1. TiTa2Al9 [C2/m]: DFT (PBEsol) average distance d_avg from Ta to the 12 nearest atoms 2.815 Å